Q: What does r2SCAN+U give for monoclinic MnO$_3$Zn$_2$(010) in Cm?
A: The surface energy is 1.11 J/m2.

Q: What does r2SCAN give for Li3LaGa2 in C2/m?
A: The net magnetic moment is 0.00 μB/atom.